Q: What does HSE06 hybrid DFT give for V_Si near the interface of 4H-SiC with SiO2 on both polar c-plane faces (0.7 Å into the 4H-SiC from interface 1, the Si face, (0001), of 4H-SiC against SiO2, at a site bonded to 3 C + 1 O) (remark: one site in one model; the defect moves or rebonds away from this site)?
A: The net spin moment (charge state +1) is 1 μB, the shortest distance across the vacancy, C-C (charge state +1) is 1.55 Å and the largest Hirshfeld spin of one atom, on C (charge state +1) is 0.55 μB.

Task: estimate the PBEsol ΔSCF on r2SCAN+rVV10 geometries result for a Ga atom (in C2H6Ga; bonded to 2 C, and to Si of the surface) of reacted GaMe3 (split into C2H6Ga (on Si) and CH3 (on Si)) on silicon (100) surface in the 2×1 reconstruction with one hydrogen atom bonded to each dimer atom (coverage 0.85 per nm²) (remark: its lab check passed, but had no case like this; its calibration, in a metal, may not carry over; other products may be lower).
Answer: core-level Ga 2p3/2 binding energy (from the vacuum level of the adsorbate-free surface, calibrated to one measured line) 1121.83 eV